DD-PBE0 on r2SCAN geometries gives an extra Ga atom in H-free amorphous silicon oxycarbide with 9% C (charge 0, mean over cells' lowest sites) (remark: not checked against measurements; the glass is a bond-switching model) a solution energy (against a free Ga atom) of -1.12 eV.